Simulation summary

| Crystal | Symmetry | Case | Functional | Remark | Result |
|---|---|---|---|---|---|
| GaAlNSb | Cc | (010) slab, film 7.5 angstroms in thickness | hybrid DFT (HSE06) | - | calculated minimum direct band gap 1.254 eV |
| SrPd3CuB | P6/mmm | - | DFT (r2SCAN) | - | lattice parameter a 5.565 Å; length of lattice vector c 7.182 Å |
| ZrGe2O6 | C2/c | La(Zr), on 1 of 4 sublattice sites | DFT (r2SCAN) | - | total spin moment m_s of the cell 1 μB; maximum atom-resolved spin moment 0.263 μB |
| BaGa5 | - | (10-10) thin film, ~8 Å thick | hybrid DFT (HSE06) | doubtful | N(E) within ~0.2 eV of E_F 0.219 states/eV per atom |